r2SCAN run on CaPd3P (P4/nmm) finished: mean Bader basin volume V_Bader of Ca = 13.2 Å³, mean Bader basin volume V_Bader of Pd = 19.5 Å³, mean Bader basin volume V_Bader of P = 16.4 Å³
r2SCAN run on Rb₂KMg₂H₇ (No. 139) finished: formation enthalpy = -0.34 eV atom⁻¹
r2SCAN+U run on BaAg₂PuCl₈ (No. 2) finished: onset of opposite-spin states below the top of the valence band = 0.03 eV, energy separation between the spin-up and spin-down conduction band minima = 1.15 eV
r2SCAN run on Ca₃La₂Mg₄ (No. 164) finished: n(La 5d) per atom summed over filled states = 3.1, normalized first moment of the occupied La 5d projected density of states about E_F = -1.00 eV, n(La 4f) per atom summed over filled states = 0.1, normalized first moment of the occupied La 4f projected density of states about E_F = -0.48 eV
r2SCAN+rVV10 run on La₂Rh₃Bi₅ (No. 36) finished: n(La 5d) per atom summed over filled states = 2.2, normalized first moment of the occupied La 5d projected density of states about E_F = -2.85 eV, n(La 4f) per atom summed over filled states = 0.2, normalized first moment of the occupied La 4f projected density of states about E_F = -1.90 eV, n(Rh 4d) per atom summed over filled states = 8.5, normalized first moment of the occupied Rh 4d projected density of states about E_F = -2.51 eV
r2SCAN run on Sc₃SiN (No. 63) finished: mean Bader effective charge Q_B of Sc = 1.40 e, mean Bader effective charge Q_B of Si = -2.18 e, mean Bader effective charge Q_B of N = -2.03 e
r2SCAN run on CuAgAu₂ (No. 123) finished: real part of the dielectric constant at a wavelength of 633 nm = -11, imaginary part of the relative permittivity at 633 nm = 4.5
HSE06 run on TlNdMo₂O₈ (No. 126) (remark: 4f levels left out) finished: computed lowest direct bandgap = 4.62 eV, bandgap calculated with spin–orbit coupling (SOC) = 4.55 eV, computed smallest same-k valence-to-conduction gap with SOC = 4.57 eV
r2SCAN run on Li₂HgO₂ (No. 139) finished: effective mass of holes in the a–b plane = 1.4 m0, m_h* along c = 2.6 m0
r2SCAN run on BaNi2Sn2 (C2/m) finished: principal component of the electric field gradient at the barium site = -10.4 ×10²¹ V/m², (V_xx − V_yy)/V_zz at the Ba site = 0.28, Ba quadrupolar coupling constant C_Q (absolute value) = 59.3 MHz, highest nuclear quadrupole resonance frequency of barium = 30.1 MHz, principal component of the electric field gradient at the nickel site = -2.17 ×10²¹ V/m², (V_xx − V_yy)/V_zz at the Ni site = 0.90
r2SCAN+U+rVV10 run on Cs₂NiMnBr₆ (No. 166) finished: magnetic moment per atom = 0.30 μB per atom
HSE06 run on CsLiPu2Se4 (Cmcm) finished: computed lowest direct bandgap = 1.81 eV
r2SCAN + spin-orbit coupling run on Bi₁₂SnO₂₀ (No. 197) finished: energy separation of the spin-split valence bands = 2 meV, conduction-band spin splitting = 150 meV
r2SCAN run on MoPd4Pt3 (Pmmn) finished: formation enthalpy = -0.17 eV atom⁻¹
r2SCAN run on Ca2Ga3Ge (Pmm2) finished: absorption cross section per unit volume of a small sphere in water from 400 to 700 nm = 11 μm²/μm³, absorption cross section per unit volume of a small sphere in water from 700 to 1350 nm = 7.5 μm²/μm³
r2SCAN+rVV10 shifted to the HSE06 gap run on K₅SbO₄Br₂ (No. 38) finished: static index of refraction (electronic only) = 1.65, ε_∞ = 2.74, refractive index at 589 nm = 1.68, long-wavelength Δn = 0.010, birefringence (λ = 589 nm) = 0.010, Abbe number (ν_d) = 32